| Crystal | Symmetry | Case | Theory | Remark | Average electron effective mass [m_e] |
|---|---|---|---|---|---|
| tetragonal Al2GeSe | I-42d, tetragonal | - | r2SCAN | - | 0.34 |
| orthorhombic SrYAgSe3 (strontium yttrium silver selenide) | Cmcm, orthorhombic | - | r2SCAN | - | 0.70 |
| triclinic C4H8N2O2Se | P-1, triclinic | - | LDA | doubtful: the cell may not be fully relaxed | 3.43 |
| C18H10S4 | P-1 | at 2 GPa | r2SCAN+rVV10 | - | 0.98 |
| monoclinic LiBi2NbO6 (lithium bismuth niobium oxide) | P2_1/c, monoclinic | - | PBEsol | - | 0.65 |
| rhombohedral Al4C3 | R-3m | +1.2% shear strain between [1-100] and [11-20] | HSE06 | doubtful | 0.34 |
| WMo2S6 (tungsten molybdenum sulfide) | - | 2D sheet, isotropic in-plane strain of +4.5% | PBEsol | - | 0.33 |
| tetragonal KLaTe4 (potassium lanthanum telluride) | P4/nbm, tetragonal | - | r2SCAN | - | 0.46 |
| rhombohedral CsRbSn2O3 (cesium rubidium tin oxide) | R-3m, rhombohedral | shear strain of +1.2% between the [1-100] and [0001] directions | HSE06 | - | 0.34 |
| triclinic C32H30O8S2 | P-1, triclinic | under 1 GPa | rev-vdW-DF2 | doubtful: the k-points may have missed a band edge, or a crossing of bands | 4.06 |
| rhombohedral C6H18Cr2N12 | R-3, rhombohedral | under 4 GPa | optB86b-vdW | doubtful | 3.72 |
| tetragonal NbF5 (niobium fluoride) | P4/n, tetragonal | under 3 GPa | vdW-DF | - | 3.06 |